First-principles data

Compound; Symmetry; Case; Method; Remark; Result
cubic dysprosium sesquioxide; Ia-3; O-site Se; DD-RSH-CAM; "an unsure finite-size correction; the carriers may be the host's own; a charge may not be stable; the host's gap may be too wide; 4f levels left out"; "trap level E_t − E_v (+6/+4) 1.53 eV; trap depth E_c − E_t (+6/+4) 5.20 eV"
SiHCl3* dissociation to SiHCl2* + Cl* on the (100) face of Ni-terminated δ-Ni2Si, axes chosen so that b < a < c, carrying 13.4 Si per nm²; -; cell cross-section 1.05 nm^2; optB88-vdW//rev-vdW-DF2; "the same calculation in rev-vdW-DF2 missed its lab check on clean surfaces' barriers; it binds differently on the clean surface"; coverage-induced shift of the transition-state energy from its clean-surface value, both relative to the gas phase 1.20 eV
amorphous InGaZnO4; -; "O atom (neighbours Zn at 1.95 Å (which has 4 O), Zn at 1.98 Å (3 O), In at 2.08 Å (5 O), Zn at 2.23 Å (5 O); 2.74 Å from the defect) at an O vacancy with one H 4.2 Å away (charge -1; as H on metal; the missing O was bonded to 2 In, 1 Ga and 1 Zn; the metals nearest to the vacant site are In at 1.6 Å, In at 2.0 Å, Zn at 2.2 Å, Ga at 3.3 Å and Ga at 3.4 Å)"; LAK on r2SCAN geometries; "such values missed their lab check; a learned potential made the glass; metals trap two of the electrons, and in HSE06 such forms are almost never as stable as charge +1"; "¹⁷O C_Q 2.17 MHz; η_Q 0.53"
the L10 TiAl(101) / 7 atomic planes of N-terminated rock-salt TiN(111) / L10 TiAl(101) junction; -; listed from the bottom up, matched at 2:4:2 surface cells, strained by up to 4%, close-packed rows parallel, the two leads aligned; LDA + Landauer transport; "the same calculation in r2SCAN missed its lab check on sharp joins of pure metals; an idealized interface; its magnetic state is unsure"; "AR_↑ 4.14 fΩ m²; AR_↓ 4.14 fΩ m²"
HfB2; P6/mmm; Bi on Hf's site, rich limits set by the pure elements or spontaneous vacancies, ignoring other compounds; optB86b-vdW on r2SCAN geometries; "not checked against measurements; may not be converged with the cell's size"; "solution energy of Bi under Hf-rich conditions, relative to bulk Bi 8.66 eV; solution energy of Bi under B-rich conditions, relative to bulk Bi 5.54 eV"
amorphous Al2O3 bearing 7.2 OH groups per square nanometer; -; "surface Al atom (bonded to 4 O, and to N of the adsorbate; 1.7 Å below the adsorbate-free surface's top heavy atom) beside intact adsorbed Zr(NEtMe)4, surface coverage 0.45 nm⁻²"; r2SCAN ΔSCF on r2SCAN+rVV10 geometries; "its lab check passed, but had no case like this; one small patch, and a learned potential made the glass; the surface is metastable, as it has a lower form; at best metastable, as a reacted form is lower; a bond of the surface opens"; "ΔBE(Al 2p3/2) vs. the substrate peak 0.35 eV; initial-state contribution to the Al 2p3/2 core-level shift relative to the substrate peak 0.45 eV; final-state term of ΔE_B(Al 2p3/2) relative to the substrate peak -0.10 eV"
shorted MIM capacitor with a wurtzite Al0.75Y0.25N(0001) dielectric and Ni(111) electrodes; -; monodomain ferroelectric 8 cation layers thick, fcc Ni strained to be commensurate with it, less abundant cation ordered into zigzag chains, sharp interfaces; r2SCAN+rVV10; not checked against measurements; "out-of-plane polarization P_z of the film's central structure, evaluated at zero field with the nonpolar layered hexagonal phase as the reference 116.6 μC/cm2; D (mid-film) 117.7 μC/cm2; out-of-plane strain at the film centre with respect to bulk constrained to the same in-plane lattice 0.1 %; average out-of-plane polar displacement of cations relative to anions in the bulk 0.57 Å"
non-crystalline In-Zn oxide of metal composition In:Zn = 1:2; -; O atom (neighbours Zn at 1.92 Å (which has 4 O), Zn at 2.13 Å (5 O), In at 2.19 Å (6 O), In at 2.24 Å (5 O)), quenched structure 4, no defects, broadening of 1 eV, energy axis shifted so the ZnO peak matches experiment; r2SCAN with half a core hole; "such values missed their lab check; a learned potential made the glass"; "O K-edge absorption onset at a cross section of 0.25 Mb 531.46 eV; center of gravity of the O K-edge absorption from 528 to 548 eV 538.55 eV; energy position of peak 1 of 4 in the O K-edge X-ray absorption near-edge structure 534.4 eV; E_peak (O K-edge XAS, 2nd of 4 peaks) 538.6 eV; energy of the 3rd of 4 absorption maxima at the oxygen K edge 541.0 eV; position of the 4th of 4 absorption peaks at the O K edge 546.9 eV"
reaction Al(CH3)2Cl* → Al(CH3)Cl* + CH3* on Al-terminated RuAl(100) precovered with 2.5 Me-amd per nm²; -; 1.61 nm² cell, Me-amd: N,N'-dimethylacetamidinate; harmonic transition-state theory on rev-vdW-DF2; "this method missed its lab check on clean surfaces' barriers; the layer rearranges into a higher form than its reference, and a lower one may exist; any barrier to entering the layer is left out; may be too fast, as any rise to the separated fragments isn't counted"; log₁₀ of the reaction probability per gas-surface collision at 300 °C, without blocking by the layer -2.2
TaF5/Al-terminated Al3Ta(110) with an I precoverage of 2.9 nm⁻²; -; cell cross-section 1.4 nm^2; rev-vdW-DF2; an adsorbed state may be short-lived; "total net Bader charge summed over the adsorbate atoms -2.27 e; work function change upon adsorption, ΔΦ 0.11 eV; largest harmonic frequency of the adsorbed species 586 1/cm"
wurtzite AlN with In on 16.7% of the cation sites and Y on 16.7% of the cation sites; -; stress-free, one quasi-random Al32In8Y8N48 cell, lowest unconstrained path found for polarization reversal in 48 formula units; DFT (LDA); not checked against measurements; ferroelectric switching barrier 71.3 meV per formula unit
clean InAs(111)B-2×2; -; reaction Sb(CH3)3(g) → Sb(CH3)2* + CH3* (dissociative adsorption) at two atoms of one trimer (bare As and bare As), 1.92 nm² cell; RPBE//r2SCAN+rVV10; not checked against measurements; "E_ads of the unreacted molecule (negative = bound) 0.25 eV; product energy referenced to the separated reactants, at the energetically preferred site found 0.28 eV"
SiH3Cl/Si-terminated TaSi2(10-12) with an I precoverage of 6.5 nm⁻²; -; cell cross-section 1.53 nm^2; rev-vdW-DF2; "the surface itself rearranges; an adsorbed state may be short-lived"; "total net Bader charge summed over the adsorbate atoms -0.02 e; work function change upon adsorption, ΔΦ -0.01 eV; largest harmonic frequency of the adsorbed species 2199 1/cm"
glassy Y2Si2O7; -; one He atom, at one cell's bottleneck, in a ring of 3 Y, 3 Si and 6 O atoms, centred 1.92 Å from the nearest atom of the undisturbed glass, closest contact He to O 2.19 Å, at the transition state; r2SCAN+rVV10; a learned potential made the glass; "Bader effective charge of helium -0.04 e; maximum displacement magnitude among the glass matrix atoms 0.31 Å; strain energy stored in the glass 0.18 eV"
an O vacancy near the interface of amorphous SiO2 on monolayer MoS2; -; 8.0 Å into the amorphous SiO2 from interface 1, total charge +1, reaction: Si-H-Si → Si-Si + H on a nearby anion; HSE06+D3(BJ) + transition-state theory with a kT/h prefactor; "one path at one site in one model; may include a change elsewhere in the stack; the products have a lower arrangement; not checked against measurements"; "log10 k_r (s⁻¹, ZPE-corrected, T = 125 °C) -6.3; log10 k_r (s⁻¹, ZPE-corrected, T = 400 °C) 1.8"
amorphous Si3N4 with 4.3 NH2 and 4.3 NH per nm²; -; "etch step (*N)2Si(OH)2 + H2O(g) → (*N)Si(OH)3 + *NH (H2O breaking the Si-N back bond; once the site has reacted with 1 H2O), at the Si that starts bonded to O at 1.65, O at 1.66, N at 1.74 and N at 1.74 Å, whose 1.74 Å bond breaks, 1.16 nm² cell"; r2SCAN+rVV10; "its edge-sharing tetrahedra may be unusually reactive; one patch of a glass that a learned potential made; one site of one small amorphous model; the surface is metastable, as it has a lower form"; "d(Si–O) of the new bond in the product 1.69 Å; d(N–H) of the new bond in the product 1.02 Å"